Task: estimate the r²SCAN+rVV10 result for a-Ge7Se62Te31 (remark: a learned potential made the glass; its conductivities tend to be high).
Answer: minimum thermal conductivity at 300 K (Cahill-Pohl model) 0.24 W/mK, Cahill–Pohl κ_min in the high-temperature limit 0.24 W/mK, longitudinal acoustic (LA) sound velocity vLA 2.13 km/s and transverse sound velocity 1.15 km/s

Q: What does r²SCAN+rVV10 give for a-Si0.62Al0.22Ca0.16O1.73 (remark: a learned potential made the glass)?
A: The minimum thermal conductivity at 300 K (Cahill-Pohl model) is 1.1 W/mK, the Cahill–Pohl κ_min in the high-temperature limit is 1.3 W/mK, the longitudinal acoustic (LA) sound velocity vLA is 6.06 km/s and the transverse sound velocity is 3.53 km/s.

Q: What does r²SCAN+rVV10 give for amorphous 86SiO2-14ZnO (mol%) (remark: a learned potential made the glass)?
A: The minimum thermal conductivity at 300 K (Cahill-Pohl model) is 0.99 W/mK, the Cahill–Pohl κ_min in the high-temperature limit is 1.1 W/mK, the longitudinal acoustic (LA) sound velocity vLA is 5.45 km/s and the transverse sound velocity is 3.30 km/s.

Task: estimate the r²SCAN+rVV10 result for amorphous Si54Al24Y22 oxynitride with 18% N (remark: a learned potential made the glass).
Answer: minimum thermal conductivity at 300 K (Cahill-Pohl model) 1.1 W/mK, Cahill–Pohl κ_min in the high-temperature limit 1.4 W/mK, longitudinal acoustic (LA) sound velocity vLA 6.35 km/s and transverse sound velocity 3.57 km/s

Q: What does r²SCAN+rVV10 give for a-Ge31S23Se46 (remark: a learned potential made the glass; its conductivities tend to be high)?
A: The minimum thermal conductivity at 300 K (Cahill-Pohl model) is 0.26 W/mK, the Cahill–Pohl κ_min in the high-temperature limit is 0.27 W/mK, the longitudinal acoustic (LA) sound velocity vLA is 2.23 km/s and the transverse sound velocity is 1.25 km/s.

Q: What does r²SCAN+rVV10 give for amorphous Ge32As20Se28Te20 (remark: a learned potential made the glass; its conductivities tend to be high)?
A: The minimum thermal conductivity at 300 K (Cahill-Pohl model) is 0.30 W/mK, the Cahill–Pohl κ_min in the high-temperature limit is 0.31 W/mK, the longitudinal acoustic (LA) sound velocity vLA is 2.49 km/s and the transverse sound velocity is 1.38 km/s.

Q: What does r²SCAN+rVV10 give for a-Si0.74Y0.15Ge0.11O1.925 (remark: a learned potential made the glass)?
A: The minimum thermal conductivity at 300 K (Cahill-Pohl model) is 0.95 W/mK, the Cahill–Pohl κ_min in the high-temperature limit is 1.1 W/mK, the longitudinal acoustic (LA) sound velocity vLA is 5.24 km/s and the transverse sound velocity is 3.03 km/s.

Task: estimate the r²SCAN+rVV10 result for a-Hf0.78Mg0.22O1.78 (remark: a learned potential made the glass).
Answer: minimum thermal conductivity at 300 K (Cahill-Pohl model) 0.97 W/mK, Cahill–Pohl κ_min in the high-temperature limit 1.1 W/mK, longitudinal acoustic (LA) sound velocity vLA 5.05 km/s and transverse sound velocity 2.63 km/s

Q: What does r²SCAN+rVV10 give for a-Si0.45C0.16N0.39 (mass density 2.666 g cm⁻³) (remark: a learned potential made the glass)?
A: The minimum thermal conductivity at 300 K (Cahill-Pohl model) is 1.5 W/mK, the Cahill–Pohl κ_min in the high-temperature limit is 2.2 W/mK, the longitudinal acoustic (LA) sound velocity vLA is 9.66 km/s and the transverse sound velocity is 5.96 km/s.

Q: What does r²SCAN+rVV10 give for a-N43O10Si47 (mass density 2.589 g cm⁻³) (remark: a learned potential made the glass)?
A: The minimum thermal conductivity at 300 K (Cahill-Pohl model) is 1.4 W/mK, the Cahill–Pohl κ_min in the high-temperature limit is 1.9 W/mK, the longitudinal acoustic (LA) sound velocity vLA is 8.88 km/s and the transverse sound velocity is 5.33 km/s.

Task: estimate the r²SCAN+rVV10 result for a-Si0.67H0.25C0.08 (mass density 2.216 g cm⁻³) (remark: a learned potential made the glass; the alloy has partly unmixed).
Answer: minimum thermal conductivity at 300 K (Cahill-Pohl model) 1.2 W/mK, Cahill–Pohl κ_min in the high-temperature limit 1.5 W/mK, longitudinal acoustic (LA) sound velocity vLA 7.52 km/s and transverse sound velocity 4.28 km/s

Q: What does r²SCAN+rVV10 give for a-As15Ge13Se72 (remark: a learned potential made the glass; its conductivities tend to be high)?
A: The minimum thermal conductivity at 300 K (Cahill-Pohl model) is 0.24 W/mK, the Cahill–Pohl κ_min in the high-temperature limit is 0.25 W/mK, the longitudinal acoustic (LA) sound velocity vLA is 2.08 km/s and the transverse sound velocity is 1.12 km/s.

Q: What does r²SCAN+rVV10 give for a-Zr0.55Ta0.31Nb0.07Ti0.07O2.19 (remark: a learned potential made the glass)?
A: The minimum thermal conductivity at 300 K (Cahill-Pohl model) is 0.94 W/mK, the Cahill–Pohl κ_min in the high-temperature limit is 1.1 W/mK, the longitudinal acoustic (LA) sound velocity vLA is 5.13 km/s and the transverse sound velocity is 2.60 km/s.

Task: estimate the r²SCAN+rVV10 result for a-SiOxNy (N/(N+O) = 0.23) (remark: a learned potential made the glass; the cells have voids).
Answer: minimum thermal conductivity at 300 K (Cahill-Pohl model) 1.2 W/mK, Cahill–Pohl κ_min in the high-temperature limit 1.5 W/mK, longitudinal acoustic (LA) sound velocity vLA 7.16 km/s and transverse sound velocity 4.16 km/s

Task: estimate the r²SCAN+rVV10 result for amorphous Ge27Se73 (remark: a learned potential made the glass; its conductivities tend to be high).
Answer: minimum thermal conductivity at 300 K (Cahill-Pohl model) 0.25 W/mK, Cahill–Pohl κ_min in the high-temperature limit 0.25 W/mK, longitudinal acoustic (LA) sound velocity vLA 2.11 km/s and transverse sound velocity 1.16 km/s

Q: What does r²SCAN+rVV10 give for a-As25Ge30Se45 (remark: a learned potential made the glass; its conductivities tend to be high)?
A: The minimum thermal conductivity at 300 K (Cahill-Pohl model) is 0.33 W/mK, the Cahill–Pohl κ_min in the high-temperature limit is 0.34 W/mK, the longitudinal acoustic (LA) sound velocity vLA is 2.64 km/s and the transverse sound velocity is 1.48 km/s.

Q: What does r²SCAN+rVV10 give for amorphous Sn53Ga25In22 oxide (remark: a learned potential made the glass)?
A: The minimum thermal conductivity at 300 K (Cahill-Pohl model) is 0.97 W/mK, the Cahill–Pohl κ_min in the high-temperature limit is 1.1 W/mK, the longitudinal acoustic (LA) sound velocity vLA is 5.34 km/s and the transverse sound velocity is 2.68 km/s.

Task: estimate the r²SCAN+rVV10 result for a-Sb31Se35Te34 (remark: a learned potential made the glass; its conductivities tend to be high).
Answer: minimum thermal conductivity at 300 K (Cahill-Pohl model) 0.25 W/mK, Cahill–Pohl κ_min in the high-temperature limit 0.26 W/mK, longitudinal acoustic (LA) sound velocity vLA 2.25 km/s and transverse sound velocity 1.23 km/s

Task: estimate the r²SCAN+rVV10 result for a-Al0.61Hf0.18Si0.14Zr0.07O1.695 (remark: a learned potential made the glass).
Answer: minimum thermal conductivity at 300 K (Cahill-Pohl model) 1.2 W/mK, Cahill–Pohl κ_min in the high-temperature limit 1.5 W/mK, longitudinal acoustic (LA) sound velocity vLA 6.36 km/s and transverse sound velocity 3.43 km/s

Task: estimate the r²SCAN+rVV10 result for a-Al0.71Si0.15Ca0.14O1.505 (remark: a learned potential made the glass).
Answer: minimum thermal conductivity at 300 K (Cahill-Pohl model) 1.2 W/mK, Cahill–Pohl κ_min in the high-temperature limit 1.5 W/mK, longitudinal acoustic (LA) sound velocity vLA 6.75 km/s and transverse sound velocity 3.79 km/s

Task: estimate the r²SCAN+rVV10 result for a-Ba0.34Ti0.07Te0.59O1.66 (remark: a learned potential made the glass).
Answer: minimum thermal conductivity at 300 K (Cahill-Pohl model) 0.48 W/mK, Cahill–Pohl κ_min in the high-temperature limit 0.49 W/mK, longitudinal acoustic (LA) sound velocity vLA 2.99 km/s and transverse sound velocity 1.57 km/s

Task: estimate the r²SCAN+rVV10 result for a-Sn0.6Al0.4O1.8 (remark: a learned potential made the glass).
Answer: minimum thermal conductivity at 300 K (Cahill-Pohl model) 1.2 W/mK, Cahill–Pohl κ_min in the high-temperature limit 1.4 W/mK, longitudinal acoustic (LA) sound velocity vLA 6.21 km/s and transverse sound velocity 3.35 km/s

Task: estimate the r²SCAN+rVV10 result for a-Hf0.8Al0.15Zr0.05OxNy (N/(N+O) = 0.27) (remark: a learned potential made the glass).
Answer: minimum thermal conductivity at 300 K (Cahill-Pohl model) 0.95 W/mK, Cahill–Pohl κ_min in the high-temperature limit 1.1 W/mK, longitudinal acoustic (LA) sound velocity vLA 5.04 km/s and transverse sound velocity 2.60 km/s

Q: What does r²SCAN+rVV10 give for amorphous In19Ge13Se68 (remark: a learned potential made the glass; its conductivities tend to be high)?
A: The minimum thermal conductivity at 300 K (Cahill-Pohl model) is 0.31 W/mK, the Cahill–Pohl κ_min in the high-temperature limit is 0.32 W/mK, the longitudinal acoustic (LA) sound velocity vLA is 2.54 km/s and the transverse sound velocity is 1.41 km/s.